| Crystal | Case | Functional | Remark | Reaction threshold energy from thermochemistry at 0 K [eV] |
|---|---|---|---|---|
| gas-phase dissociative electron attachment e⁻ + Hf(NH2)2(NMe2) → Hf(NH2)(NMe2) + NH2⁻ | - | ωB97M-V//ωB97X-D3(BJ) | not checked against measurements | 3.58 |
| gas-phase electron-impact dissociative ionization e + BaF2 → BaF⁺ + F + 2e | - | B2GP-PLYP-D3(BJ)//ωB97X-D3(BJ) | not checked against measurements | 10.74 |
| gas-phase dissociative ionization e⁻ + BMe2(NMe3) → BMe(NMe3) + CH3⁺ + 2 e⁻ | - | ωB97M-V//ωB97X-D3(BJ) | not checked against measurements | 13.35 |
| reaction Fe(CO)4(OH2)(g) + e⁻ → Fe(CO)4⁺(g) + H2O(g) + 2e⁻ | - | B2GP-PLYP-D3(BJ)//ωB97X-D3(BJ) | not checked against measurements; the double hybrid and the other functionals disagree; a ground state's spin is unsure | 9.09 |
| the gas-phase dissociative electron attachment e⁻ + RhF6 → RhF5 + F⁻ | - | PBE0-D3(BJ)//ωB97X-D3(BJ) | not checked against measurements | -1.29 |
| gas-phase electron-impact dissociative ionization e + RuI2(CO)3 → RuI(CO)3⁺ + I + 2e | - | PBE0-D3(BJ)//ωB97X-D3(BJ) | not checked against measurements | 9.88 |
| gas-phase dissociative ionization e⁻ + InMe2(acac) → InMe2 + acac⁺ (rearranged) + 2 e⁻ | acac: acetylacetonato | B2GP-PLYP-D3(BJ)//ωB97X-D3(BJ) | not checked against measurements | 12.55 |
| CH2F⁻ formation through loss of neutral CN in DEA to gaseous CH2FCN | parent molecule: fluoroacetonitrile | ωB97M-V//ωB97X-D3(BJ) | not checked against measurements | 4.99 |
| gas-phase dissociative electron attachment e⁻ + SiCl(OMe)2 → SiCl(OMe)⁻ + OCH3 | - | PBE0-D3(BJ)//ωB97X-D3(BJ) | not checked against measurements | 2.27 |
| the gas-phase dissociative ionization e⁻ + C6HF5 → C6HF4 (SMILES Fc1[c]cc(F)c(F)c1F) + F⁺ + 2 e⁻ | parent molecule: pentafluorobenzene | ωB97M-V//ωB97X-D3(BJ) | - | 22.81 |
| electron-impact dissociative attachment of NFCl gas forming NF and Cl⁻ | - | PBE0-D3(BJ)//ωB97X-D3(BJ) | not checked against measurements | -1.44 |
| gas-phase ion-pair formation e⁻ + W(OMe)2 → W(OMe)⁺ + OCH3⁻ + e⁻ | - | B2GP-PLYP-D3(BJ)//ωB97X-D3(BJ) | not checked against measurements; a ground state's spin is unsure | 10.87 |
| electron-attachment-induced fragmentation of vapor-phase GeCl(NH2)3 into Ge(NH2)3⁻ and neutral Cl | - | r2SCAN-D4//ωB97X-D3(BJ) | not checked against measurements | 2.78 |
| SnH(NH2)2⁻ formation through loss of neutral NH2 in DEA to gaseous SnH(NH2)3 | - | B2GP-PLYP-D3(BJ)//ωB97X-D3(BJ) | not checked against measurements | 1.27 |
| gas-phase dissociative attachment (e + PH(CF3) → CF3⁻ + PH) | - | CCSD(T)//ωB97X-D3(BJ) | not checked against measurements | 1.05 |
| gas-phase dissociative ionization e⁻ + NiCl2(NHMe2) → NiCl(NHMe2) + Cl⁺ + 2 e⁻ | - | PBE0-D3(BJ)//ωB97X-D3(BJ) | not checked against measurements | 16.46 |
| gas-phase electron-impact dissociative ionization e + WH2 → WH⁺ + H + 2e | - | CCSD(T)//ωB97X-D3(BJ) | not checked against measurements | 10.79 |
| I⁺ fragment ion production via e⁻ + SiBr3I → SiBr3 + I⁺ + 2e⁻ in the gas phase | - | ωB97M-V//ωB97X-D3(BJ) | not checked against measurements | 13.26 |
| gas-phase dissociative ionization e⁻ + Mg(iPr)Cl → MgCl⁺ + iPr + 2 e⁻ | - | PBE0-D3(BJ)//ωB97X-D3(BJ) | not checked against measurements | 9.81 |
| gas-phase electron-impact dissociative ionization e + SiHClI2 → SiHClI⁺ + I + 2e | - | CCSD(T)//ωB97X-D3(BJ) | not checked against measurements | 10.53 |
| the gas-phase dissociative electron attachment e⁻ + RhMe(CO)3 → Rh(CO)3⁻ + CH3 | - | r2SCAN-D4//ωB97X-D3(BJ) | not checked against measurements | -0.32 |
| the gas-phase dissociative ionization e⁻ + Ru(CO)3(py) → Ru(CO)3⁺ + pyridine + 2 e⁻ | py: pyridine | ωB97M-V//ωB97X-D3(BJ) | not checked against measurements; far from the other functionals | 8.69 |
| gas-phase dissociative ionization e⁻ + HfCp(NMe2)3 → Hf(NMe2)3⁺ + Cp + 2 e⁻ | - | B2GP-PLYP-D3(BJ)//ωB97X-D3(BJ) | not checked against measurements | 9.69 |
| gas-phase ion-pair formation e⁻ + InMe2(Me-amd) → InMe(Me-amd)⁺ + CH3⁻ + e⁻ | Me-amd: N,N'-dimethylacetamidinato | B2GP-PLYP-D3(BJ)//ωB97X-D3(BJ) | not checked against measurements | 8.14 |
| gas-phase dissociative attachment (e + As(SiH3)2 → SiH3⁻ + As(SiH3)) | - | r2SCAN-D4//ωB97X-D3(BJ) | not checked against measurements | 1.32 |
| F⁺ fragment ion production via e⁻ + GeHF2Cl → GeHFCl + F⁺ + 2e⁻ in the gas phase | - | CCSD(T)//ωB97X-D3(BJ) | not checked against measurements | 22.82 |
| electron-impact dissociative attachment of PHF gas forming PF and H⁻ | - | CCSD(T)//ωB97X-D3(BJ) | not checked against measurements | 2.33 |
| gas-phase dissociative electron attachment e⁻ + SeMe(SH) → SeMe⁻ + SH | - | PBE0-D3(BJ)//ωB97X-D3(BJ) | not checked against measurements | 0.80 |
| electron-impact dissociative attachment of ZrCl3(NC4H8) gas forming ZrCl2(NC4H8) and Cl⁻ | ligand: pyrrolidino | r2SCAN-D4//ωB97X-D3(BJ) | not checked against measurements | 1.46 |
| the gas-phase dissociative electron attachment e⁻ + GeMe2(iPr) → GeMe(iPr) + CH3⁻ | - | r2SCAN-D4//ωB97X-D3(BJ) | not checked against measurements | 2.23 |
| gas-phase electron-impact dissociative ionization e + ZrCl2Br2 → ZrCl2Br⁺ + Br + 2e | - | CCSD(T)//ωB97X-D3(BJ) | not checked against measurements | 12.01 |
| the gas-phase ion-pair formation e⁻ + BCl(OMe) → B(OMe)⁺ + Cl⁻ + e⁻ | - | ωB97M-V//ωB97X-D3(BJ) | not checked against measurements | 8.50 |